crystal	space group	system	theory	remark	¹⁷⁷Hf isotropic hyperfine parameter a_iso [MHz]	axial hyperfine constant b of hafnium-177 with A∥ = a + 2b [MHz]
monoclinic HfO2	P2_1/c, no. 14	tantalum-for-hafnium substitution (Ta_Hf), charge 0, spin 1/2, about C1 symmetry, nucleus: Hf with 7 O at 2.05 to 2.25 Å, 3.44 Å from the atom with the most spin	r²SCAN on HSE06 geometries	hardly checked against measurements for such a metal; the isotropic part lacks core polarization	8.95	0.43
HfZrO4	Pc	N on O's site, polar orthorhombic phase, Hf and Zr in alternate (001) planes, charge +2, spin 1/2, on the O site with 2 Hf and 1 Zr at a mean 2.11 Å, about C1 symmetry, nucleus: Hf with 6 O at 1.99 to 2.29 Å and 1 N at 2.10 Å, 2.1 Å from the atom with the most spin	HSE	the isotropic part lacks core polarization	-15.6	1.98
zircon-type HfSiO4	-	hydrogen interstitial (H_i), charge 0, spin 1/2, about C2 symmetry, nucleus: Hf with 8 O at 2.11 to 2.26 Å, 4.14 Å from the atom with the most spin, mean of 2 alike	DD-PBE0 on HSE06 geometries	this charge is never the stable one; the isotropic part lacks core polarization	12.5	1.03